| Crystal | Space group | Theory | Remark | Heat of formation [eV per atom] |
|---|---|---|---|---|
| NbWIr2 | No. 47 | HSE06 | doubtful: it includes the strain energy of another functional's geometry | -0.48 |